Crystal  System  Method  Remark  Formation energy with NH3(g) and H2(g) as reference states [eV]  Adsorption energy penalty vs. the clean surface (positive = weaker binding) [eV]
NH2NH adsorbed on Ru(10-15) precovered with 8.9 O per nm²  1.35 nm² cell  r²SCAN+rVV10//rev-vdW-DF2  the same calculation in rev-vdW-DF2 missed its lab check on clean surfaces; the layer rearranges into a higher form than its reference, and a lower one may exist; the search may have missed a lower arrangement of the layer  0.61  0.67